Simulation summary

| formula | space group | case | functional | remark | result |
|---|---|---|---|---|---|
| Ta4In intermetallic | C2/m, no. 12 | (100) slab, thickness t = 20.3 Å | HSE06 | doubtful: it includes the strain energy of another functional's geometry | surface energy 3.55 J m⁻² |
| CaRhZn intermetallic | C2/m, no. 12 | neutral Rh_Zn, periodic cell with 36 atoms | HSE06 | - | D(E) averaged from about 0.4 eV below to about 0.4 eV above E_F 0.394 states/eV per atom |
| Ti2ZrMoC4 (titanium zirconium molybdenum carbide) | R3m, no. 160 | (11-20) slab, thickness t = 4.7 Å | r2SCAN | - | WF 3.95 eV |
| IrPdSi2 (iridium palladium silicide) | P2_1/m, no. 11 | - | PET-OMat-S (machine-learned potential) | - | Voigt–Reuss–Hill shear modulus 73.35 GPa; modulus of elasticity (Hill average) 192.9 GPa; Poisson's ratio from the Hill-averaged bulk and shear moduli 0.315; polycrystalline P-wave velocity 5.238 km s⁻¹; transverse elastic wave velocity in the polycrystal 2.722 km s⁻¹; Debye temperature derived from elastic moduli 368.7 K |
| EuCoO3 (europium cobalt oxide) | Pnma, no. 62 | (100) slab, thickness t = 10.6 Å | PBEsol | doubtful: the cells may be in different spin or electronic states, so their differences needn't come from the stated change | surface energy 1.03 J m⁻² |
| Ti2PdIn intermetallic | P4/mmm, no. 123 | neutral C_i, periodic cell with 32 atoms | r2SCAN | doubtful: the average over energy may be far from the value at the Fermi level itself, and can even change the other way | D(E) averaged from about 0.4 eV below to about 0.4 eV above E_F 1.030 states/eV per atom |
| MgY2Cu2 intermetallic | P4/mbm, no. 127 | - | LDA | doubtful: it includes the strain energy of another functional's geometry | E_f -0.21 eV per atom |
| WC-type molybdenum mononitride | P-6m2, no. 187 | Sc_Mo, x_Sc = 5.56% | PBEsol | - | D(E) averaged from about 0.4 eV below to about 0.4 eV above E_F 0.507 states/eV per atom |